r²SCAN predicts that ZrGe2 (space group Cmcm) has a thermal pressure at 300 K (a) of 3.8 MPa/K, a thermal pressure at 300 K (b) of 2.8 MPa/K and a thermal pressure at 300 K (c) of 4.0 MPa/K.

r²SCAN gives CaCu5-type YNi<sub>5</sub> a thermal pressure at 300 K (a) of 5.2 MPa/K, a thermal pressure at 300 K (b) of 5.2 MPa/K and a thermal pressure at 300 K (c) of 4.8 MPa/K.

r²SCAN gives SrAg<sub>2</sub>Si<sub>2</sub> (space group I4/mmm, tetragonal) a thermal pressure at 300 K (a) of 4.0 MPa/K, a thermal pressure at 300 K (b) of 4.0 MPa/K and a thermal pressure at 300 K (c) of 3.3 MPa/K.

r²SCAN predicts that Ca<sub>2</sub>Ga<sub>2</sub>O<sub>5</sub> (space group Ima2, orthorhombic) has a thermal pressure at 300 K (a) of 5.7 MPa/K, a thermal pressure at 300 K (b) of 3.7 MPa/K and a thermal pressure at 300 K (c) of 3.8 MPa/K.

r²SCAN gives YCo<sub>12</sub>B<sub>6</sub> (space group R-3m, rhombohedral) a thermal pressure at 300 K (a) of 6.4 MPa/K, a thermal pressure at 300 K (b) of 6.4 MPa/K and a thermal pressure at 300 K (c) of 4.9 MPa/K.

r2SCAN+rVV10 predicts that molybdenite (MoS<sub>2</sub>) (space group P6<sub>3</sub>/mmc, hexagonal) has a thermal pressure at 300 K (a) of 1.9 MPa/K, a thermal pressure at 300 K (b) of 1.9 MPa/K and a thermal pressure at 300 K (c) of 0.58 MPa/K.

r2SCAN+rVV10 predicts that HfS<sub>2</sub> (space group R-3m, rhombohedral) has a thermal pressure at 300 K (a) of 1.6 MPa/K, a thermal pressure at 300 K (b) of 1.6 MPa/K and a thermal pressure at 300 K (c) of 0.53 MPa/K.

r²SCAN gives delta′-Ti2N (space group I41/amd) a thermal pressure at 300 K (a) of 3.0 MPa/K, a thermal pressure at 300 K (b) of 3.0 MPa/K and a thermal pressure at 300 K (c) of 2.6 MPa/K.

r²SCAN predicts that Zr2Cu (space group I4/mmm) has a thermal pressure at 300 K (a) of 3.1 MPa/K, a thermal pressure at 300 K (b) of 3.1 MPa/K and a thermal pressure at 300 K (c) of 2.7 MPa/K.

r2SCAN+rVV10 gives BaAu<sub>2</sub>S<sub>2</sub> (space group I4<sub>1</sub>/amd, tetragonal) a thermal pressure at 300 K (a) of 1.2 MPa/K, a thermal pressure at 300 K (b) of 1.2 MPa/K and a thermal pressure at 300 K (c) of 0.49 MPa/K.

r²SCAN predicts that TbMn<sub>2</sub>Si<sub>2</sub> (space group I4/mmm, tetragonal) has a thermal pressure at 300 K (a) of 3.1 MPa/K, a thermal pressure at 300 K (b) of 3.1 MPa/K and a thermal pressure at 300 K (c) of 2.8 MPa/K.

r²SCAN gives Mn<sub>3</sub>Pd<sub>5</sub> (space group Cmmm, orthorhombic) a thermal pressure at 300 K (a) of 5.4 MPa/K, a thermal pressure at 300 K (b) of 6.0 MPa/K and a thermal pressure at 300 K (c) of 5.7 MPa/K.